Computed values

V2Pd in No. 227, neutral vanadium-on-Pd antisite, 24-atom cell, V-rich by SevenNet-0 (machine-learned potential) => formation enthalpy 0.25 eV